First-principles data

Formula  Symmetry  Theory  Result
Ca4Bi4UO13  P4/m  r2SCAN+rVV10  cell volume per atom 19.7 Å3/atom
(010)-oriented Al4NiBeO8 surface  Cmc2_1  r2SCAN+U  surface energy per unit area 1.78 J/m^2